{"compound": "orthorhombic AgAuSn8", "space_group": "C222", "method": "r²SCAN", "mean distance from Ag to its 8 nearest neighbours [Å]": 2.911}
{"compound": "orthorhombic SrCd6ZnAg3", "space_group": "Amm2", "method": "r²SCAN", "mean distance from Ag to its 8 nearest neighbours [Å]": 2.869}